At the LAK on r2SCAN geometries level, a Ga atom (with a share of the trapped electrons; neighbours O at 1.85, 1.86 and 1.86 Å; nearest metal Ga at 2.41 Å; 3.45 Å from the defect) at interstitial H (charge -1; as a hydroxyl; nearest metals Ga at 2.3 Å, Zn at 2.5 Å, Ga at 2.7 Å, Zn at 2.8 Å and Ga at 2.9 Å) in amorphous Ga-Zn oxide (Ga:Zn = 2:1) (remark: such values missed their lab check; a learned potential made the glass; metals trap two of the electrons) shows a quadrupole coupling C_Q of ⁷¹Ga of 13.3 MHz and a field-gradient asymmetry η of 0.77.
According to r2SCAN+rVV10, a free-standing (110) film of 4 cation layers cut from α-PbO2-type (Pbcn) TiO2 (indexed on a 4.5 × 5.5 × 4.9 Å cell, with 2 H2O taken up on each face per 35 Å² cell) (remark: not checked against measurements; sensitive to the arrangement of H) has a magnitude of the difference between its faces' vacuum levels of 0.01 eV and a change in ionisation energy from the bare film (from the bulk band edge, mean of both faces) of 0.33 eV.
According to hybrid DFT (HSE06), a Zn–Zr defect pair (Zn(Al)–Zr(Al)) in alpha-alumina (charge +1, spin 1/2, about C1 symmetry, nucleus: Zr with 6 O at 1.96 to 2.19 Å, part of the defect, 4.28 Å from the atom with the most spin) (remark: the isotropic part is numerically unsure by about 3 MHz; the isotropic part lacks core polarization) has an isotropic ⁹¹Zr hyperfine coupling a of 0.15 MHz.
At the RPBE level, Zr on the Cu site at the (112)[1-10] symmetric tilt grain boundary in θ-CuAl2 (one solute atom per 0.83 nm²) (remark: not checked against measurements) shows a segregation energy from a substitutional site in bulk CuAl2 (negative if bound) (most stable site) of -1.68 eV.
According to PBEsol ΔSCF on r2SCAN+rVV10 geometries, a surface Ta atom (bonded to H and 10 Ta; level with the adsorbate-free surface's top heavy atom; one of 2 alike) beside reacted OH (split into O (on Ta) and H (on Ta)) on bare Ta(110) slab (coverage 0.81 per nm²) (remark: other products may be lower) has a core-level Ta 4f7/2 binding energy (from the Fermi level, calibrated to one measured line) of 21.99 eV and a core-level Ta 4f7/2 binding-energy shift (relative to the substrate's own line) of 0.42 eV.
At the B2GP-PLYP-D3(BJ)//ωB97X-D3(BJ) level, the gas-phase dissociative electron attachment e⁻ + Ti(OtBu)4 → Ti(OtBu)3 + OtBu⁻ (remark: not checked against measurements) shows a thermochemical threshold energy at 0 K of 2.63 eV.
At the HSE06 at r2SCAN's lattice level, an Al–Na defect pair (Al(Zn)–Na(Zn)) in zinc-blende ZnS (F-43m) (charge 0, Cs symmetry, local vibrational mode: the 3rd highest of 5 found about its light atoms) (remark: the defect has a further local mode, which wasn't calculated) shows a harmonic wavenumber (64-site cell, one k-point) of 429 cm-1.
At the rev-vdW-DF2 level, an ordered monolayer of the phosphonic acid C18H39O3P (R-PO(OH)2 → RPO3H* + ½ H2, R = octadecyl) on adsorbate-free Al(111) surface (4.84 molecules per nm², 1 per cell) (remark: this kind of calculation missed its lab check; such tilts were far too large) shows a tilt of the tails from the surface normal of 35 degrees.
At the LAK with a full core hole on r2SCAN geometries level, a hydroxyl's O at interstitial H (charge +1) in InGaZnO4 in a low-density amorphous state at 5.53 g/cm³ (remark: such values missed their lab check; a learned potential made the glass; some sites aren't minima in HSE06; some sites include a lasting rearrangement of the glass) shows a shift of the onset of the O K-edge absorption (relative to the same atom without the defect, mean over the 7 sites where it's bonded to 1 Ga and 2 Zn) of 1.86 eV, a shift of the onset of the O K-edge absorption (relative to the same atom without the defect, mean over the 6 sites where it's bonded to 2 In) of 1.77 eV, a shift of the onset of the O K-edge absorption (relative to the same atom without the defect, mean over the 5 sites where it's bonded to 2 In and 1 Zn) of 1.96 eV, a shift of the onset of the O K-edge absorption (relative to the same atom without the defect, mean over the 3 sites where it's bonded to 3 In) of 1.84 eV, a shift of the onset of the O K-edge absorption (relative to the same atom without the defect, mean over the 4 sites where it's bonded to 1 In and 1 Ga) of 1.79 eV and a shift of the onset of the O K-edge absorption (relative to the same atom without the defect, mean over the 3 sites where it's bonded to 1 In, 1 Ga and 1 Zn) of 1.87 eV.
According to ωB97M-V/SMD//B3LYP-D4, the first transition state in the aqueous cleavage of the Si-O bond of SiF-O at a bridgehead of the cage Si(OSiH2O)3SiH (a cluster model of SiO2) by H3PO4 (3 further explicit waters, etchant at 1 mol/L, associative path; at this point: Si-O forms) has a Si-O Wiberg bond order (bond to the leaving group) of 0.69, an intrinsic atomic orbital charge on the central Si of 1.94 e, an intrinsic atomic orbital charge on the leaving O of -1.00 e and a Si-O Wiberg bond order (forming bond) of 0.26.
At the r2SCAN+rVV10 level, a C atom (bonded to 2 H, O and C) of intact adsorbed EtOH on bare a-HfO2 (coverage 0.84 per nm²) (remark: one small patch, and a learned potential made the glass; at best metastable, as a reacted form is lower) shows a bond length C-H of 1.09 Å, a bond length C-O of 1.45 Å, a bond length C-C of 1.51 Å and a height above the adsorbate-free surface's top heavy atom of 1.0 Å.
At the DFT-PBEsol level, the band of the antisymmetric Si-N stretch of NH bonded to two Si (one mode per cell) at the reacting site after the step N-H* + SiMe3Cl → N-SiMe3* + HCl on (0001) surface of β-Si3N4 bearing 6.0 NH2 and 6.0 NH per square nanometer (1.5 nm² cell) (remark: not checked against measurements; the product may have lower forms; rough, from few k-points) shows an infrared intensity (per cell, summed over both in-plane directions) of 120 km/mol.